| formula | space group | system | theory | remark | result |
|---|---|---|---|---|---|
| Mg3Pt | P6_3cm, hexagonal | r2SCAN-optimized geometry | GGA-PBEsol | - | ρ₀λ product along a (constant mean free path approximation) 14.0 ×10⁻¹⁶ Ω m²; (ρ₀λ)_c, constant mean free path 13.1 ×10⁻¹⁶ Ω m²; ratio λ/⟨σ⟩ of mean free path to direction-averaged conductivity (constant λ) 13.7 ×10⁻¹⁶ Ω m² |
| D1a WNi4 | - | - | HSE06 | not checked against measurements; this method has a lower state, which isn't used | ρ₀λ product along a (constant mean free path approximation) 15.9 ×10⁻¹⁶ Ω m²; (ρ₀λ)_c, constant mean free path 7.91 ×10⁻¹⁶ Ω m²; direction-averaged ρ₀λ product (constant mean free path approximation) 11.9 ×10⁻¹⁶ Ω m² |
| HfAu3 | Pmmn, orthorhombic | axes labelled so that a is shorter than b | GGA-PBEsol | not checked against measurements | ρ₀λ product along a (constant mean free path approximation) 16.5 ×10⁻¹⁶ Ω m²; ρ₀λ product along b (constant mean free path approximation) 9.36 ×10⁻¹⁶ Ω m²; (ρ₀λ)_c, constant mean free path 23.0 ×10⁻¹⁶ Ω m²; direction-averaged ρ₀λ product (constant mean free path approximation) 14.2 ×10⁻¹⁶ Ω m² |
| Ni3Sn4 | C2/m | - | TASK | not checked against measurements | product of resistivity and mean free path along the a axis, (ρλ)_xx, constant-λ model 20.8 ×10⁻¹⁶ Ω m²; ρ·λ figure of merit along b (yy, constant mean free path) 10.4 ×10⁻¹⁶ Ω m²; zz component of resistivity times mean free path, constant-mean-free-path approximation 17.2 ×10⁻¹⁶ Ω m²; resistivity–mean free path product ρλ, xz component, constant-λ approximation 4.88 ×10⁻¹⁶ Ω m²; direction-averaged ρ₀λ product (constant mean free path approximation) 14.3 ×10⁻¹⁶ Ω m² |